DFT results

## Cs3 O4 Ta1(100) (I-42m), 12.2 Å film
HSE12s results
IP: 5.55 eV

## Cd3 S3 Te1 Zn1 (P3m1), point defect Au(Zn), 1 in 4
HSE06 results
theoretical gap between the highest occupied and lowest unoccupied levels: 0.000 eV

## Co6Al5Ga3 (Pm)
HISS results
electronic density of states near the Fermi level (within about 0.4 eV): 0.432 states/eV per atom

## LiZnPO4 (I-4), (100) surface, 9.5 Å film
HSE06 results
EA: 3.17 eV